According to PBEsol, the indium aluminum nitride In₂AlN₃ (P3m1, #156) has a Debye temperature ΘD from the average sound velocity of 453.9 K.

At the r2SCAN level, the titanium tungsten nitride TiWN (P3m1, #156) shows an elastic tensor component C13 of 197.1 GPa, an elastic tensor component C33 of 462.8 GPa, an elastic tensor component C44 of 123.9 GPa, a ħω_p (directional average) of 5.538 eV, a bare in-plane plasma frequency ωp,ab of 5.374 eV and a Drude ħω_p (c-axis component) of 5.853 eV.

At the PBE level, the hafnium niobium nitride HfNbN (P3m1, #156) (at the lattice parameters of HfMoN) shows a near-Fermi-level density of states (DOS, window half-width ≈ 0.2 eV) of 0.252 states/eV per atom and a mean carrier speed at the Fermi energy of 3.696 10⁵ m/s.

At the PBEsol level, HfMoN (P3m1) (on the lattice of HfMoC) shows an average nearest-neighbour interatomic distance of 2.156 Å and a mean distance d_avg of the 6 nearest atoms from the N site of 2.170 Å.

According to PBEsol, TiNbCN (R3m) has a ρλ figure of merit for basal-plane transport of 7.181 10⁻¹⁶ Ω m² and a ρλ along the c-axis of 12.50 10⁻¹⁶ Ω m².

According to PBE, the niobium indium carbide Nb₂InC (P6₃/mmc, #194) (at the lattice parameters of Nb₂AlC) has a near-Fermi-level density of states (DOS, window half-width ≈ 0.2 eV) of 0.414 states/eV per atom.

At the revPBE level, Mg8SnGe3 (Pm-3m) shows a mixing energy relative to Mg₂Ge and Mg₂Sn in the Fm3̄m structure of 12.14 meV per atom.

According to GFN1-xTB (tight binding), diamond-cubic Ge (Fd-3m) (at 0.5 GPa) has a near-Fermi-level density of states (DOS, window half-width ≈ 0.2 eV) of 0.024 states/eV per atom.